Computed values

formula; symmetry; case; method; remark; result
polar orthorhombic (Pca21) HfO2 with Ce on 6.25% of the cation sites; -; fully relaxed, one Hf30Ce2O64 special quasirandom structure (SQS), single-domain, x_1 along the long axis and x_3 along P, with P referenced to fluorite; r2SCAN+rVV10; not checked against measurements; "elastic constant C11 394 GPa; elastic constant C22 408 GPa; elastic constant C33 396 GPa; elastic constant C23 136 GPa; elastic constant C13 120 GPa; elastic constant C12 157 GPa"
CsCl-type RhAl(110) / Si-terminated fluorite NiSi2(111) junction; -; listed from the bottom up, strained by up to 1.4%, each crystal's close-packed rows turned from the last one's by 9°; r2SCAN + Landauer transport; "this method missed its lab check on sharp joins of pure metals; an idealized interface"; "specific resistance 4.41 fΩ m²; mean electron reflection probability (incident from the lower RhAl) 62.8 %; mean electron reflection probability (incident from the upper NiSi2) 73.0 %; Landauer conductance per area 0.1541 ×10¹⁵ S/m²"
Sn_4 on clean tetragonal W2N(001) (β-Mo2N structure); -; lowest-energy flat-lying configuration; DFT-PBEsol; the surface is metastable, as it has a lower form; "shortest Sn-Sn distance within the cluster 3.07 Å; shortest distance to a surface N atom 2.61 Å; net Bader charge on the cluster -0.01 e; net Hirshfeld spin moment on the cluster 0.0 μB; adhesion energy against the free cluster frozen in this shape (positive if bound) 11.80 eV"
Mo replacing Ni at the (110) twin boundary in NiSi with the MnP structure; -; Γ = 1/0.68 atoms/nm²; DFT-r2SCAN; "not checked against measurements; the fracture surfaces are metastable"; "Rice-Wang change in the work of separation per solute atom (negative if embrittling) (solute at its most stable site on either fracture surface) 0.04 eV; change in the work of separation per area (solute at its most stable site on either fracture surface) 0.01 J/m²; free-surface segregation energy from a substitutional site in bulk NiSi (negative if bound) (solute at its most stable site on either fracture surface) -0.38 eV"
reaction W((CH3)3CN)2(CH3NCH2)(N(CH3)2)* → W((CH3)3CN)2(N(CH3)2)* + CH3NCH2* on Si-terminated tetragonal WSi2(112); -; -; harmonic transition-state theory on rev-vdW-DF2; "this method missed its lab check on barriers; the barrier may be too low, as DFT didn't follow the whole path"; "log10 of the forward rate constant in s⁻¹ (200 °C) 8.7; log10 of the forward rate constant in s⁻¹ (300 °C) 9.5; log10 of the forward rate constant in s⁻¹ (400 °C) 10.1"
free-standing (111) slab of polar orthorhombic (Pca21) Hf0.5Zr0.5O2 with 5 cation layers; -; spontaneous polarization along c, Hf/Zr/Hf/Zr plane sequence, 4 H2O/45 Å² adsorbed on each face, 1 H⁺/45 Å² shifted from the + face to the − face; r2SCAN+rVV10; not checked against measurements; "effective coordination number in cation layer 1 (counted from the polarization's positive face) 6.9; effective coordination number in cation layer 2 (counted from the polarization's positive face) 6.8; effective coordination number in cation layer 3 (counted from the polarization's positive face) 6.8; effective coordination number in cation layer 4 (counted from the polarization's positive face) 6.7; effective coordination number in cation layer 5 (counted from the polarization's positive face) 6.7"
wz-GaN with Ge and compensating vacancies on 6.25% and 2.08% of the cation lattice sites, respectively; -; σ = 0, single SQS configuration, Ga44Ge3N48; r2SCAN+rVV10; not checked against measurements; longitudinal sound speed along c at open circuit 8.05 km/s
α-AlF3(01-12) with one added AlF3 unit; -; ligand transfer F* + BCl3 → Cl* + BFCl2, which hands Cl to the added Al atom (originally bonded to 5 F), 1.92 nm² cell; r2SCAN+rVV10; -; length of the new Cl-Al bond in the product 2.06 Å
P on a Ni site at the Σ5 (210)[001] symmetric tilt grain boundary of CaF2-type NiSi2; -; Γ = 1/1.30 atoms/nm²; DFT-PBEsol; "not checked against measurements; a lower, rearranged form isn't counted"; segregation energy from a substitutional site in bulk NiSi2 (negative if bound) (most stable site) -1.39 eV
the gas-phase dissociative electron attachment e⁻ + Rh(NH2)(OAc)2 → Rh(OAc)2⁻ + NH2; -; -; B2GP-PLYP-D3(BJ)//ωB97X-D3(BJ); not checked against measurements; thermochemical threshold energy at 0 K 0.25 eV
SiH3OC(CH3)(CHC(CH3)(O))* → acac* + SiH3* on Mo(110); -; acac: acetylacetonate; RPBE//rev-vdW-DF2; "not checked against measurements; a lower, chelated state may have been missed"; reaction energy (each species adsorbed separately) -0.66 eV
amorphous mixed oxide of indium, gallium and zinc in the atomic proportions 1:3:6; -; "O atom (neighbours Zn at 1.90 Å (which has 2 O), Zn at 2.08 Å (4 O), Zn at 2.12 Å (4 O), Zn at 2.18 Å (4 O), Zn at 2.23 Å (5 O); 3.05 Å from the defect) at an O vacancy (charge +1; the missing O was bonded to 1 Ga and 3 Zn; nearest metals Zn at 1.7 Å, Zn at 2.0 Å, Zn at 2.6 Å, Ga at 2.7 Å and Ga at 3.4 Å)"; DFT-r2SCAN; "a learned potential made the glass; this form is never the stable one in HSE06"; "net s spin on the atom (in its PAW sphere) 0.005 electrons; net p spin on the atom (in its PAW sphere) 0.054 electrons"
S at the Rh/β-Si3N4 coincidence phase boundary, (111) plane of Rh against (0001) plane of β-Si3N4; -; solute coverage 1 atom per 1.56 nm², 25:3 coincidence cell, 30° rotation, Si3N4 strained 2% and 2%; DFT-r2SCAN; "not checked against measurements; an idealized interface, with no sites tried inside the Si3N4"; segregation energy from a substitutional site in bulk Rh (negative if bound) (most stable site) -2.07 eV
anatase TiO2 with 1 V for Ti and 1 N for O in 8 formula units; -; lowest arrangement found, stress-free, space group Cm, the ideal anatase cell's axes a ≤ b, single domain at 0 K and fixed strain; DFT-PBEsol; the same calculation in r2SCAN+rVV10 missed its lab check; "permittivity between fields of ±1 MV/cm (along b) 59.3; polarization induced by 1 MV/cm (along b, in the stiffer sense) 5.06 μC/cm²; energy density stored at 1 MV/cm (along b, in the stiffer sense) 2.47 J/cm³; polarization induced by 1 MV/cm (along b, in the softer sense) 5.27 μC/cm²; energy density stored at 1 MV/cm (along b, in the softer sense) 2.61 J/cm³"
the aqueous reaction HCl + Si(OH)(OSiH3)3 → H2O + SiCl(OSiH3)3; -; undissociated molecules at 1 mol/L in pure water, no explicit solvent; PBE0-D3(BJ)/SMD//B3LYP-D4; checked against only a few measurements; Gibbs energy of reaction at 25 °C 4.8 kJ/mol
gaseous dmae; -; name: 2-dimethylaminoethoxyl radical; r2SCAN-D4//ωB97X-D3(BJ); this method's mean absolute error is over its lab check's limit; adiabatic electron affinity 1.50 eV
Ti_ad on free-standing ML 2H-MoS2 at 4% tensile biaxial strain; -; -; r2SCAN+rVV10 + spin-orbit coupling; such values missed their lab check; "transition level above valence band (+2/+1) -0.29 eV; transition level below conduction band (+2/+1) 1.17 eV; transition level relative to the vacuum level (+2/+1) -6.19 eV; transition level above valence band (+1/0) 0.19 eV; transition level below conduction band (+1/0) 0.69 eV; transition level relative to the vacuum level (+1/0) -5.71 eV"
SF3Br → SF2Br + F (gas phase); -; -; CCSD(T)//ωB97X-D3(BJ); not checked against measurements; bond dissociation energy at 0 K 3.72 eV
bare Ru(0001) surface; -; "surface Ru atom (bonded to 9 Ru, and to C of the adsorbate; level with the adsorbate-free surface's top heavy atom; one of 3 alike) beside the adsorbed product of the step NMe2* → NMe* + CH3* (earlier: NMe2 is adsorbed alone), coverage = 0.99/nm2"; PBEsol ΔSCF on r2SCAN+rVV10 geometries; "its lab check passed, but had no case like this; the product may have lower forms"; "core-level Ru 3d5/2 binding energy (from the Fermi level, calibrated to one measured line) 279.82 eV; core-level Ru 3d5/2 binding-energy shift (relative to the substrate's own line) -0.17 eV"
bcc Mo(110) / 1 atomic plane of rock-salt TiN(001) / bcc Mo(110) junction; -; bottom-up layer order, 7:5:7 surface meshes in the common cell, largest strain 2.6%, in-plane misorientation of close-packed rows 9° between layers 1 and 2 and 9° between layers 2 and 3; DFT-r2SCAN; "this method missed its lab check; an idealized interface; a layer is distorted or partly rebuilt"; work of adhesion (between the TiN and the upper Mo) 2.89 J/m²
HF-induced Si–Cl bond rupture in SiCl2(OH)-Cl in aqueous media; -; 3 additional explicit H₂O, etchant at 1 mol L⁻¹, associative reaction path; DLPNO-CCSD(T)/CBS//B3LYP-D4 plus ωB97M-V/SMD solvation; this method missed its lab check; "Gibbs energy of the reactant complex relative to the separated reactants (25 °C) 18.8 kJ/mol; Gibbs energy of the first transition state relative to the separated reactants (Si-F forms and 2 H transfers, 25 °C) 54.6 kJ/mol; Gibbs energy of the intermediate relative to the separated reactants (adduct, 25 °C) 4.9 kJ/mol; Gibbs energy of the second transition state relative to the separated reactants (Si-Cl breaks, 25 °C) 13.9 kJ/mol; Gibbs energy of the product complex relative to the separated reactants (25 °C) -23.2 kJ/mol"
H-covered Ge(110); -; "reaction Si2H6(g) + H* → SiH3* + SiH4(g) (exchange with a surface group; the molecule's Si atom gives one of its own H atoms to the leaving group, and takes the surface's) at a surface Ge atom, 1.36 nm² cell"; ωB97M-V//r2SCAN+rVV10 with a CCSD(T) cluster correction; not checked against measurements; "activation barrier (from the adsorbed state) 2.00 eV; transition-state energy (relative to the separated reactants) 1.70 eV; reverse barrier (from the adsorbed products) 2.32 eV; overall barrier (largest rise from any state to a later one, desorption included) 2.00 eV"
In–N bond cleavage in In(OH)F(H2O)-NHIn(OH)2(H2O) (a cluster model of InN) by HCl in aqueous solution; -; via initial addition of the incoming ligand to the metal, 1 M etchant as a preformed complex, 3 added explicit waters; r2SCAN-D4/SMD//B3LYP-D4; "this method missed its lab check; the metal has fewer neighbors than in many solids, so may react far more easily than its film; the metal may hold too few waters; ωB97M-V's barriers on metals are below measured ones; forms with a further bridge, which can be much lower, were left out"; "Gibbs energy barrier at 25 °C (largest rise from the reactants or any minimum reached first) 68.6 kJ/mol; log10 of the Eyring rate per bond in s⁻¹ (25 °C, 1 mol/L of preassociated etchant) 0.8"
SiC; P63mc; Ni substituting for Si at the C-core basal-plane 30° Shockley partial, 4H polytype, Burgers vector 1/3⟨1-100⟩, line along ⟨11-20⟩, glide plane (0001), core structure: glide set, with its core atoms paired along the line, one defect per 12.3 Å of line; dielectric-dependent r2SCAN hybrid on r2SCAN geometries; the same calculation in r2SCAN missed its lab check in Si; binding energy to the dislocation (positive if they attract, charge -1) 1.18 eV
the gas-phase dissociation SbI3⁻ → SbI2⁻ + I; -; -; ωB97M-V//ωB97X-D3(BJ); "not checked against measurements; a ground state's spin is unsure"; dissociation energy at 0 K 2.06 eV
amorphous In-Ga mixed oxide with a molar In-to-Ga ratio of 1:1; -; "O atom (bonded to 1 In and 2 Ga; 3.63 Å from the defect) at an O vacancy (charge 0; the missing O was bonded to 3 In and 1 Ga; nearest metals Ga at 1.8 Å, In at 1.8 Å, In at 2.2 Å, In at 2.5 Å and Ga at 3.3 Å)"; DFT-r2SCAN; "not checked against measurements; a learned potential made the glass; with the core hole its sign may differ"; "initial-state O 1s binding-energy shift (relative to its element's mean in the defect-free film) 0.01 eV; initial-state O 1s binding-energy shift (relative to the same atom without the defect) -0.19 eV"
gaseous BH2I; -; name: iodoborane; r2SCAN-D4//ωB97X-D3(BJ); -; adiabatic ionization energy 9.73 eV
alpha-Al2O3; R-3c; interstitial Ru, net spin 1 μB at charge +3 and 0 μB at charge +2, in a metastable form at charge +2; r2SCAN + one-dimensional multiphonon theory with HSE06 coupling; "the repulsion is overstated; such values missed their lab check badly, and real capture can be far faster"; direct multiphonon capture cross-section at 300 K (hole capture at charge +2) 4.4e-22 cm²
AlMe3 adsorbed on the bare nickel (100) surface; -; intact molecule, surface coverage 1.04 nm^-2; vdW-DF2; at best metastable, as a reacted form is lower in r2SCAN+rVV10; shortest bond from adsorbate C to surface Ni 2.07 Å
gaseous TaOF; -; name: fluorooxotantalum; ωB97M-V//ωB97X-D3(BJ); "not checked against measurements; spin-contaminated; lacks the spin-orbit correction"; anion vertical detachment energy 1.74 eV
wurtzite GaN; P63mc; Ga_{i} defect, spin state with total moment 1 μB for defect charge +2 and 0 μB for defect charge +1; DD-r2SCAN; "one vibration describes it poorly; such values missed their lab check"; "Huang Rhys factor (charge +2, from the geometry of charge +1) 45; effective phonon energy (charge +2, along the +2/+1 configuration coordinate) 20 meV; Huang Rhys factor (charge +1, from the geometry of charge +2) 42; effective phonon energy (charge +1, along the +2/+1 configuration coordinate) 21 meV; emission width at 0 K (electron capture at charge +2) 0.29 eV; emission width at 0 K (hole capture at charge +1) 0.36 eV"
polar orthorhombic (Pca21) ZrO2 with Gd on 6.25% of the cation sites and compensating vacancies on 1.56% of the O sites; -; (001) film at -1% biaxial strain, one quasi-random Zr30Gd2O63 cell; DFT-r2SCAN; "not checked against measurements; 4f levels left out"; calculated band gap (counting any defect levels) 4.03 eV